DFT results

## ZnFe2S4 (space group No. 227)
GGA-PBEsol results
largest spin moment on one atom: 0.941 μB

## orthorhombic La2Ti2O7 (space group No. 36), -0.5% biaxial strain in the (010) plane
GGA-PBEsol results
remark: without LO-TO splitting
highest zone-center phonon: 801 cm-1